With PBEsol, we obtain for InBSb2 [P3m1] a volume of 25.3 Å³ per atom.
Calculations on Ba2ZrTiO6 [Fm-3m] with vdW-DF yield a volume of 14.5 Å³ per atom.
With r2SCAN, we obtain for ordered InAs0.5Sb0.5 [P-4m2] ((100)-plane biaxial strain: -0.75%) a volume of 31.5 Å³ per atom.
Calculations on Ba2SnNbO6 [P4/mmm] with PBEsol yield a volume of 14.1 Å³ per atom.